DFT results

At the GGA-PBEsol level, a thin film exposing the (0001) face of YbAl2Ge2 (around 14 angstroms thick, outermost aluminum swapped out for gallium) (remark: doubtful) shows a mean density of states in a window of roughly ±0.2 eV centred on E_F of 1.442 states/eV per atom.